Simulation summary

| crystal | space group | case | functional | remark | work function [eV] |
|---|---|---|---|---|---|
| PtTe2 | - | P substituting for Te in a sheet, 12.5% P | rSCAN | doubtful | 4.79 |
| LaIr2Si2 | I4/mmm | (100) surface, 6.2 Å film | DFT-PBE | - | 4.11 |
| Li2Ga | #63 | (010)-oriented surface, 9.4 Å thin film | DFT-PBEsol | - | 3.61 |
| MoSiC2 | #156 | (11-20)-oriented surface, 9.3 Å thin film | DFT-r2SCAN | - | 4.55 |
| LiMoC2 | R-3m | (11-20) surface, 6.1 Å film | DFT-r2SCAN | - | 4.60 |
| PtNi3 | - | (111) film, about 8 Å thick, with Ge for the outermost Pt | DFT-PBEsol | - | 5.01 |
| PdNi3 | #47 | (110)-oriented surface, 8.3 Å thin film | DFT-PBEsol | - | 5.19 |
| cubic titanium dihydride | - | (110)-oriented surface, 10.8 Å thin film | DFT-r2SCAN | - | 3.11 |